DFT results

When a germanium substitutional on boron in Al2BInP4 (space group Amm2) (1 in 4) is calculated with DFT (PBEsol), the substitution energy E_sub is -0.93 eV.
We ran r2SCAN+D3(BJ)-ATM on the (010) surface of CaYO2Cl (space group C2/m) (5.9 Å film) and found that its E_vac − E_VBM is 5.21 eV.
We ran r2SCAN meta-GGA on a neutral nitrogen-site vacancy in AlAsN2Ti4 (space group P-6m2) (32-atom cell) and found that its average outward relaxation of the first-neighbor shell around the defect is 0.055 Å and its max. displacement of host atoms is 0.068 Å.
When LaAgZn2 (space group Pnma) is calculated with BLYP (remark: doubtful: it includes the strain energy of another functional's geometry), the E_f is -0.34 eV atom⁻¹.
When a neutral arsenic-site vacancy (site 5 of 5) in ordered In0.8Ga0.2As (space group Cm) (30-atom cell, from the pure elements) is calculated with DFT (PBEsol), the E_form is 2.18 eV.
When the (001) surface of CoPd2 (space group I4/mmm) (11.1 Å film) is calculated with PBEsol+DMFT, the largest long-lived d-shell local moment in the paramagnetic state is 1.888 Bohr magnetons and the largest instantaneous d-shell magnetic moment is 1.997 Bohr magnetons.
When a neutral Au vacancy in La2PtAuZn4 (space group Amm2) (32-atom cell) is calculated with r2SCAN+SOC, the N(E) within ~0.4 eV of EF is 0.535 states/eV per atom.
We ran DFT (PBEsol) on a (001) slab of InZn3 (about 8 Å thick, with Al for the outermost In) and found that its calculated Eg is 0.00 eV.
We ran DFT-LDA on W substituting for Ag in Ag (space group Fm-3m) (1 in 27) (remark: doubtful) and found that its N(E) within ~0.4 eV of EF is 0.481 states/eV per atom.
When the (110) surface of CaYIr (space group F-43m) (7.1 Å film) is calculated with HSE06 hybrid DFT (remark: doubtful: it includes the strain energy of another functional's geometry), the surface energy is 0.92 J/m².
When the Mo4NbW (010) surface (space group Cmm2) (4.5 Å film) is calculated with HSE06 hybrid DFT, the vacuum work function is 4.55 eV.
We ran DFT (PBEsol) on CdSn2Te3 (space group Fmmm) and found that its mean atomic volume is 29.6 Å³/atom.